(110)-oriented Be3Zn2MgS6 surface (Pc, No. 7) | DFT (r2SCAN) | surface energy: 0.52 J/m²
(0001)-oriented Ti14PtAs7Te14 surface (R-3, No. 148) | DFT (r2SCAN) | surface energy: 0.12 J/m²